Computed values

We ran ωB97M-V//ωB97X-D3(BJ) on gaseous CHBr2 (name: dibromomethyl radical) and found that its C 2p contribution to the orbital occupied by the extra electron at the optimized anion geometry is 49 %, its Br 4p contribution to the orbital occupied by the extra electron at the optimized anion geometry is 30 %, its C 2s contribution to the orbital occupied by the extra electron at the optimized anion geometry is 17 % and its excess-electron orbital RMS radius (optimised anion) is 1.8 Å.

We ran ωB97M-V//ωB97X-D3(BJ) on gaseous Pt(MeCp)Me2 (name: dimethyl(methylcyclopentadienyl)platinum) and found that its C 2p contribution to the orbital occupied by the extra electron at the optimized anion geometry is 46 %, its Pt 5d contribution to the orbital occupied by the extra electron at the optimized anion geometry is 45 %, its Pt 6s contribution to the orbital occupied by the extra electron at the optimized anion geometry is 5 % and its excess-electron orbital RMS radius (optimised anion) is 2.0 Å.

We ran ωB97M-V//ωB97X-D3(BJ) on gaseous Ni(CO)3(CNMe) (name: tricarbonyl(methyl isocyanide)nickel) (remark: the ion is at best metastable) and found that its C 2p contribution to the orbital occupied by the extra electron at the optimized anion geometry is 66 %, its N 2p contribution to the orbital occupied by the extra electron at the optimized anion geometry is 10 %, its O 2p contribution to the orbital occupied by the extra electron at the optimized anion geometry is 8 %, its C 2s contribution to the orbital occupied by the extra electron at the optimized anion geometry is 4 %, its portion of the geometry-optimised anion's extra-electron orbital falling outside the shells occupied in the free atoms is 5 % and its excess-electron orbital RMS radius (optimised anion) is 2.2 Å.

When gaseous CuCl(CO) (name: carbonylchlorocopper) is calculated with ωB97M-V//ωB97X-D3(BJ), the C 2p contribution to the orbital occupied by the extra electron at the optimized anion geometry is 60 %, the O 2p contribution to the orbital occupied by the extra electron at the optimized anion geometry is 22 %, the portion of the geometry-optimised anion's extra-electron orbital falling outside the shells occupied in the free atoms is 8 % and the excess-electron orbital RMS radius (optimised anion) is 1.8 Å.

When gaseous Ru(C2H4)(CO)4 (name: tetracarbonyl(ethylene)ruthenium) is calculated with ωB97M-V//ωB97X-D3(BJ), the C 2p contribution to the orbital occupied by the extra electron at the optimized anion geometry is 46 %, the O 2p contribution to the orbital occupied by the extra electron at the optimized anion geometry is 22 %, the Ru 4d contribution to the orbital occupied by the extra electron at the optimized anion geometry is 16 %, the C 2s contribution to the orbital occupied by the extra electron at the optimized anion geometry is 10 %, the portion of the geometry-optimised anion's extra-electron orbital falling outside the shells occupied in the free atoms is 5 % and the excess-electron orbital RMS radius (optimised anion) is 2.0 Å.

When gaseous Ru(PhEt)(C4H6) (name: (butadiene)(ethylbenzene)ruthenium) is calculated with ωB97M-V//ωB97X-D3(BJ) (remark: the ion is at best metastable), the C 2p contribution to the orbital occupied by the extra electron at the optimized anion geometry is 75 %, the Ru 4d contribution to the orbital occupied by the extra electron at the optimized anion geometry is 14 %, the portion of the geometry-optimised anion's extra-electron orbital falling outside the shells occupied in the free atoms is 6 % and the excess-electron orbital RMS radius (optimised anion) is 2.3 Å.

We ran ωB97M-V//ωB97X-D3(BJ) on gaseous HfCl3(acac) (name: (acetylacetonato)trichlorohafnium) and found that its C 2p contribution to the orbital occupied by the extra electron at the optimized anion geometry is 66 %, its O 2p contribution to the orbital occupied by the extra electron at the optimized anion geometry is 15 %, its H 1s contribution to the orbital occupied by the extra electron at the optimized anion geometry is 8 %, its Hf 5d contribution to the orbital occupied by the extra electron at the optimized anion geometry is 6 % and its excess-electron orbital RMS radius (optimised anion) is 2.1 Å.

We ran ωB97M-V//ωB97X-D3(BJ) on gaseous Mo(PhEt)(CO)3 (name: tricarbonyl(ethylbenzene)molybdenum) and found that its C 2p contribution to the orbital occupied by the extra electron at the optimized anion geometry is 80 %, its Mo 4d contribution to the orbital occupied by the extra electron at the optimized anion geometry is 9 %, its portion of the geometry-optimised anion's extra-electron orbital falling outside the shells occupied in the free atoms is 5 % and its excess-electron orbital RMS radius (optimised anion) is 2.2 Å.

We ran ωB97M-V//ωB97X-D3(BJ) on gaseous Ni(CO)3 (name: tricarbonylnickel) and found that its C 2p contribution to the orbital occupied by the extra electron at the optimized anion geometry is 65 %, its O 2p contribution to the orbital occupied by the extra electron at the optimized anion geometry is 24 %, its portion of the geometry-optimised anion's extra-electron orbital falling outside the shells occupied in the free atoms is 11 % and its excess-electron orbital RMS radius (optimised anion) is 2.3 Å.

When gaseous AuCl(CO) (name: carbonylchlorogold) is calculated with ωB97M-V//ωB97X-D3(BJ), the C 2p contribution to the orbital occupied by the extra electron at the optimized anion geometry is 51 %, the O 2p contribution to the orbital occupied by the extra electron at the optimized anion geometry is 23 %, the Au 6s contribution to the orbital occupied by the extra electron at the optimized anion geometry is 10 %, the Cl 3p contribution to the orbital occupied by the extra electron at the optimized anion geometry is 5 %, the portion of the geometry-optimised anion's extra-electron orbital falling outside the shells occupied in the free atoms is 5 % and the excess-electron orbital RMS radius (optimised anion) is 1.9 Å.

We ran ωB97M-V//ωB97X-D3(BJ) on gaseous Mn(CO)3 (name: tricarbonylmanganese) (remark: a ground state's spin is unsure; spin-contaminated) and found that its C 2p contribution to the orbital occupied by the extra electron at the optimized anion geometry is 51 %, its O 2p contribution to the orbital occupied by the extra electron at the optimized anion geometry is 25 %, its Mn 3d contribution to the orbital occupied by the extra electron at the optimized anion geometry is 17 %, its portion of the geometry-optimised anion's extra-electron orbital falling outside the shells occupied in the free atoms is 6 % and its excess-electron orbital RMS radius (optimised anion) is 1.9 Å.

We ran ωB97M-V//ωB97X-D3(BJ) on gaseous W(CO)4(PF3) (name: tetracarbonyl(trifluorophosphine)tungsten) and found that its C 2p contribution to the orbital occupied by the extra electron at the optimized anion geometry is 41 %, its W 5d contribution to the orbital occupied by the extra electron at the optimized anion geometry is 24 %, its O 2p contribution to the orbital occupied by the extra electron at the optimized anion geometry is 18 %, its W 6s contribution to the orbital occupied by the extra electron at the optimized anion geometry is 6 %, its portion of the geometry-optimised anion's extra-electron orbital falling outside the shells occupied in the free atoms is 6 % and its excess-electron orbital RMS radius (optimised anion) is 2.2 Å.

We ran ωB97M-V//ωB97X-D3(BJ) on gaseous GaCl3(py) (name: trichloro(pyridine)gallium) and found that its C 2p contribution to the orbital occupied by the extra electron at the optimized anion geometry is 74 %, its N 2p contribution to the orbital occupied by the extra electron at the optimized anion geometry is 23 % and its excess-electron orbital RMS radius (optimised anion) is 2.0 Å.

We ran ωB97M-V//ωB97X-D3(BJ) on gaseous SiF4(py) (name: tetrafluoro(pyridine)silicon) and found that its C 2p contribution to the orbital occupied by the extra electron at the optimized anion geometry is 76 %, its N 2p contribution to the orbital occupied by the extra electron at the optimized anion geometry is 20 % and its excess-electron orbital RMS radius (optimised anion) is 2.0 Å.

When gaseous MnH(CO)5 (name: pentacarbonylhydridomanganese) is calculated with ωB97M-V//ωB97X-D3(BJ), the C 2p contribution to the orbital occupied by the extra electron at the optimized anion geometry is 42 %, the Mn 3d contribution to the orbital occupied by the extra electron at the optimized anion geometry is 24 %, the O 2p contribution to the orbital occupied by the extra electron at the optimized anion geometry is 22 %, the C 2s contribution to the orbital occupied by the extra electron at the optimized anion geometry is 7 %, the portion of the geometry-optimised anion's extra-electron orbital falling outside the shells occupied in the free atoms is 5 % and the excess-electron orbital RMS radius (optimised anion) is 2.0 Å.

We ran ωB97M-V//ωB97X-D3(BJ) on gaseous (CF3)2C=CH2 (name: hexafluoroisobutene) and found that its C 2p contribution to the orbital occupied by the extra electron at the optimized anion geometry is 89 %, its F 2p contribution to the orbital occupied by the extra electron at the optimized anion geometry is 6 %, its portion of the geometry-optimised anion's extra-electron orbital falling outside the shells occupied in the free atoms is 4 % and its excess-electron orbital RMS radius (optimised anion) is 1.8 Å.

When gaseous AuCl(CNMe) (name: chloro(methyl isocyanide)gold) is calculated with ωB97M-V//ωB97X-D3(BJ), the C 2p contribution to the orbital occupied by the extra electron at the optimized anion geometry is 61 %, the N 2p contribution to the orbital occupied by the extra electron at the optimized anion geometry is 11 %, the Au 6s contribution to the orbital occupied by the extra electron at the optimized anion geometry is 8 %, the C 2s contribution to the orbital occupied by the extra electron at the optimized anion geometry is 4 %, the Au 5d contribution to the orbital occupied by the extra electron at the optimized anion geometry is 4 % and the excess-electron orbital RMS radius (optimised anion) is 2.0 Å.

We ran ωB97M-V//ωB97X-D3(BJ) on gaseous CF3C≡CH (name: 3,3,3-trifluoropropyne) (remark: the ion is at best metastable) and found that its C 2p contribution to the orbital occupied by the extra electron at the optimized anion geometry is 71 %, its C 2s contribution to the orbital occupied by the extra electron at the optimized anion geometry is 13 %, its portion of the geometry-optimised anion's extra-electron orbital falling outside the shells occupied in the free atoms is 11 % and its excess-electron orbital RMS radius (optimised anion) is 1.8 Å.

We ran ωB97M-V//ωB97X-D3(BJ) on gaseous CH2I (name: iodomethyl radical) and found that its C 2p contribution to the orbital occupied by the extra electron at the optimized anion geometry is 66 %, its I 5p contribution to the orbital occupied by the extra electron at the optimized anion geometry is 16 %, its C 2s contribution to the orbital occupied by the extra electron at the optimized anion geometry is 14 % and its excess-electron orbital RMS radius (optimised anion) is 1.7 Å.

When gaseous CCl2I (name: dichloroiodomethyl radical) is calculated with ωB97M-V//ωB97X-D3(BJ), the C 2p contribution to the orbital occupied by the extra electron at the optimized anion geometry is 36 %, the Cl 3p contribution to the orbital occupied by the extra electron at the optimized anion geometry is 22 %, the C 2s contribution to the orbital occupied by the extra electron at the optimized anion geometry is 19 %, the I 5p contribution to the orbital occupied by the extra electron at the optimized anion geometry is 19 % and the excess-electron orbital RMS radius (optimised anion) is 1.9 Å.

We ran ωB97M-V//ωB97X-D3(BJ) on gaseous CF3CO (name: trifluoroacetyl radical) and found that its C 2p contribution to the orbital occupied by the extra electron at the optimized anion geometry is 35 %, its O 2p contribution to the orbital occupied by the extra electron at the optimized anion geometry is 33 %, its C 2s contribution to the orbital occupied by the extra electron at the optimized anion geometry is 20 %, its F 2p contribution to the orbital occupied by the extra electron at the optimized anion geometry is 4 %, its portion of the geometry-optimised anion's extra-electron orbital falling outside the shells occupied in the free atoms is 8 % and its excess-electron orbital RMS radius (optimised anion) is 1.5 Å.

When gaseous ZnMe(hfac) (name: (hexafluoroacetylacetonato)(methyl)zinc) is calculated with ωB97M-V//ωB97X-D3(BJ), the C 2p contribution to the orbital occupied by the extra electron at the optimized anion geometry is 62 %, the O 2p contribution to the orbital occupied by the extra electron at the optimized anion geometry is 29 %, the F 2p contribution to the orbital occupied by the extra electron at the optimized anion geometry is 5 %, the portion of the geometry-optimised anion's extra-electron orbital falling outside the shells occupied in the free atoms is 4 % and the excess-electron orbital RMS radius (optimised anion) is 2.0 Å.

We ran ωB97M-V//ωB97X-D3(BJ) on gaseous CF2CFCF2 (name: pentafluoroallyl radical) and found that its C 2p contribution to the orbital occupied by the extra electron at the optimized anion geometry is 58 %, its C 2s contribution to the orbital occupied by the extra electron at the optimized anion geometry is 18 %, its F 2p contribution to the orbital occupied by the extra electron at the optimized anion geometry is 18 %, its portion of the geometry-optimised anion's extra-electron orbital falling outside the shells occupied in the free atoms is 6 % and its excess-electron orbital RMS radius (optimised anion) is 1.6 Å.

We ran ωB97M-V//ωB97X-D3(BJ) on gaseous ZnCl(hfac) (name: chloro(hexafluoroacetylacetonato)zinc) and found that its C 2p contribution to the orbital occupied by the extra electron at the optimized anion geometry is 62 %, its O 2p contribution to the orbital occupied by the extra electron at the optimized anion geometry is 28 %, its F 2p contribution to the orbital occupied by the extra electron at the optimized anion geometry is 5 %, its portion of the geometry-optimised anion's extra-electron orbital falling outside the shells occupied in the free atoms is 4 % and its excess-electron orbital RMS radius (optimised anion) is 2.0 Å.

When gaseous Ir(MeCp)2 (name: bis(methylcyclopentadienyl)iridium) is calculated with ωB97M-V//ωB97X-D3(BJ), the C 2p contribution to the orbital occupied by the extra electron at the optimized anion geometry is 49 %, the Ir 5d contribution to the orbital occupied by the extra electron at the optimized anion geometry is 42 % and the excess-electron orbital RMS radius (optimised anion) is 2.1 Å.

We ran ωB97M-V//ωB97X-D3(BJ) on gaseous C5F10O (name: perfluoro(3-methyl-2-butanone)) and found that its C 2p contribution to the orbital occupied by the extra electron at the optimized anion geometry is 48 %, its O 2p contribution to the orbital occupied by the extra electron at the optimized anion geometry is 36 %, its F 2p contribution to the orbital occupied by the extra electron at the optimized anion geometry is 7 %, its portion of the geometry-optimised anion's extra-electron orbital falling outside the shells occupied in the free atoms is 5 % and its excess-electron orbital RMS radius (optimised anion) is 1.6 Å.

We ran ωB97M-V//ωB97X-D3(BJ) on gaseous AlCl3(py) (name: trichloro(pyridine)aluminium) and found that its C 2p contribution to the orbital occupied by the extra electron at the optimized anion geometry is 74 %, its N 2p contribution to the orbital occupied by the extra electron at the optimized anion geometry is 22 % and its excess-electron orbital RMS radius (optimised anion) is 2.0 Å.

We ran ωB97M-V//ωB97X-D3(BJ) on gaseous CCl2Br2 (name: dibromodichloromethane) and found that its C 2p contribution to the orbital occupied by the extra electron at the optimized anion geometry is 33 %, its Br 4p contribution to the orbital occupied by the extra electron at the optimized anion geometry is 31 %, its Cl 3p contribution to the orbital occupied by the extra electron at the optimized anion geometry is 16 %, its C 2s contribution to the orbital occupied by the extra electron at the optimized anion geometry is 14 %, its portion of the geometry-optimised anion's extra-electron orbital falling outside the shells occupied in the free atoms is 5 % and its excess-electron orbital RMS radius (optimised anion) is 2.0 Å.

We ran ωB97M-V//ωB97X-D3(BJ) on gaseous Fe(CO)5 (name: pentacarbonyliron) and found that its C 2p contribution to the orbital occupied by the extra electron at the optimized anion geometry is 33 %, its Fe 3d contribution to the orbital occupied by the extra electron at the optimized anion geometry is 32 %, its O 2p contribution to the orbital occupied by the extra electron at the optimized anion geometry is 18 %, its C 2s contribution to the orbital occupied by the extra electron at the optimized anion geometry is 12 %, its portion of the geometry-optimised anion's extra-electron orbital falling outside the shells occupied in the free atoms is 4 % and its excess-electron orbital RMS radius (optimised anion) is 1.8 Å.

When gaseous Sn(allyl)Me3 (name: (allyl)trimethyltin) is calculated with ωB97M-V//ωB97X-D3(BJ) (remark: the ion is at best metastable), the C 2p contribution to the orbital occupied by the extra electron at the optimized anion geometry is 35 %, the Sn 5p contribution to the orbital occupied by the extra electron at the optimized anion geometry is 31 %, the Sn 5s contribution to the orbital occupied by the extra electron at the optimized anion geometry is 16 %, the C 2s contribution to the orbital occupied by the extra electron at the optimized anion geometry is 7 %, the portion of the geometry-optimised anion's extra-electron orbital falling outside the shells occupied in the free atoms is 8 % and the excess-electron orbital RMS radius (optimised anion) is 2.8 Å.

When gaseous Mo(cod)(CO)2 (name: dicarbonyl(1,5-cyclooctadiene)molybdenum) is calculated with ωB97M-V//ωB97X-D3(BJ), the C 2p contribution to the orbital occupied by the extra electron at the optimized anion geometry is 44 %, the Mo 4d contribution to the orbital occupied by the extra electron at the optimized anion geometry is 33 %, the O 2p contribution to the orbital occupied by the extra electron at the optimized anion geometry is 8 %, the C 2s contribution to the orbital occupied by the extra electron at the optimized anion geometry is 5 %, the portion of the geometry-optimised anion's extra-electron orbital falling outside the shells occupied in the free atoms is 6 % and the excess-electron orbital RMS radius (optimised anion) is 2.2 Å.

When gaseous C6F6 (name: hexafluorobenzene) is calculated with ωB97M-V//ωB97X-D3(BJ), the C 2p contribution to the orbital occupied by the extra electron at the optimized anion geometry is 56 %, the F 2p contribution to the orbital occupied by the extra electron at the optimized anion geometry is 15 %, the C 2s contribution to the orbital occupied by the extra electron at the optimized anion geometry is 14 %, the portion of the geometry-optimised anion's extra-electron orbital falling outside the shells occupied in the free atoms is 14 % and the excess-electron orbital RMS radius (optimised anion) is 2.3 Å.